{"compound": "VNb3Si2C2", "space_group": "P3m1, no. 156", "method": "PBEsol", "V/N [Å³/atom]": 13.0}